DFT results

NaScSe2 (P3m1) was studied in HSE06, where its computed E_gap equals 2.55 eV.

Within PBEsol, Mo2Ru3Co3 (Amm2) is found to have a density of states within about 0.2 eV of the Fermi energy of 0.863 states/eV per atom.

ordered Mg0.25Zn0.75S0.25Te0.75 (Amm2) (ε_[100] = -1%, uniaxial) was studied in PBEsol, where its atomic volume equals 26.7 Å^3/atom.

Within BEEF-vdW, Nb8CuNi3Ag12 (R-3m) is found to have a density of states within about 0.4 eV of the Fermi energy of 1.227 states/eV per atom, a spin polarization near the Fermi level of -18.58 % and a maximum site-projected spin moment of 0.689 Bohr magnetons.